## tungstenite (tungsten disulfide) (P6₃/mmc), complex formed by C incorporated on the S sublattice and a vacancy on the S sublattice (C_S–V_S), 2H polytype, at the measured lattice, charge -1, Cs but nearly C3v symmetry, local vibrational mode: the 3rd highest of 3
r2SCAN results
harmonic frequency ω: 552 cm-1
ω_harm (¹²C → ¹³C at the defect's C): 533 cm-1

## transfer of one fluorine atom from RhF₃* to the surface, leaving RhF₂*, on Cl-modified RhAl(110) (Al/Rh-terminated, 3.0 preadsorbed Cl/nm²), cell cross-section 1.01 nm^2
optB88-vdW//rev-vdW-DF2 results
remark: this method puts whole depositions too far uphill
energy change of the surface reaction, each species adsorbed on its own: -0.28 eV